Co(10$\bar{1}$0) with a single Co adatom was studied in RPBE, where its shortest distance to an Co atom at the transition state of the lowest-barrier hop equals 2.17 Å, its vertical distance above the clean surface's outermost atom at the saddle of the minimum-barrier hop equals 1.31 Å, its atoms-in-molecules (AIM) charge at the saddle point of the minimum-barrier hop equals 0.05 e and its size of the adatom's Hirshfeld spin moment at the activated state of the easiest hop equals 2.16 μ_B.